Hf10Ge4Si8SbTe [Pmm2] by r²SCAN => volume 18 Å³ per atom
CaGa4 [I4/mmm] by r²SCAN => formation energy from the elements -0.4 eV per atom
Li2ScGe2 [I4/mmm] by r²SCAN => bulk modulus B 58 GPa
In2AlN3 [Cmc21] by r²SCAN => formation energy from the elements -0.6 eV per atom
Sc2Zr5GeS14 [P-1] by r²SCAN => theoretical minimum direct band gap 1.52 eV
Ta9Sn2C6 [P-31m] by r²SCAN => net magnetic moment μ 0.0 μB/atom
Bi4As2Se3 [P-3m1] by r²SCAN+rVV10 => density 8.04 g/cm^3, signed distance to the hull of all other phases (positive above) 29 meV/atom, atomization energy per atom 2.93 eV per atom
Al2SbAs [Pmn21], (100) surface by r²SCAN+rVV10 => E_surf 0.7 J m-2
Bi5GaSi6O21 [P1] by B3LYP => theoretical VBM–CBM gap 5.0 eV
Cs2C14As3 [P-1] by r²SCAN+rVV10 => formation energy from the elements -0.1 eV per atom
Ca2Y4NiGaGe4 [P21/m] by r²SCAN => bulk modulus B 70 GPa
LiMgInTeO6 [Pna21] by r²SCAN+rVV10 => volume 11 Å³ per atom